[r2SCAN] orthorhombic strontium platinum germanide (Sr2Pt3Ge5) (Ibam, #72): ΔE_f = -0.8 eV/atom
[r2SCAN] trigonal intermetallic TaNb4V (P-3m1, #164): ΔE_f = 0.0 eV/atom